[PET-MAD-S 1.6 (machine-learned potential)] monoclinic Ba3Zn4Ge2 (C2/m): formation enthalpy = -0.46 eV/atom
[DFT-HSE06] orthorhombic BaH4O3 (Pmc21), neutral oxygen interstitial, 32-atom supercell, referenced to the pure elements: defect formation energy = 1.09 eV
[SOGGA] monoclinic La3Pd2Sn4(010) (C2/m), slab thickness = 9.4 Å (remark: doubtful: it includes the strain energy of another functional's geometry): E_surf = 1.13 J/m2
[DFT-PBEsol] cubic EuB6 (Pm-3m): DOS near EF (about ±0.4 eV) = 0.978 states/eV per atom, spin polarization around the Fermi energy = 95.22 %, largest single-site spin moment (m_max) = 6.467 Bohr magnetons
[rVV10] ZrPtSSe3 (Pm), sheet, 3 layers (remark: doubtful): ionization potential (IP) = 5.27 eV
[DFT-r2SCAN] orthorhombic ordered CdS0.6Se0.4(100) (Immm), slab thickness = 7.7 Å: EA = 4.76 eV
[DFT-r2SCAN] orthorhombic La3IrAu (Cmcm), neutral interstitial hydrogen, 30-atom supercell, referenced to the pure elements: defect formation energy = -0.83 eV
[HISS] orthorhombic CoNi3Al4 (Cmmm), zinc substitutional on aluminum, 6.25% Zn-doped: DOS near EF (about ±0.4 eV) = 0.198 states/eV per atom, spin polarization around the Fermi energy = 8.01 %, largest single-site spin moment (m_max) = 1.548 Bohr magnetons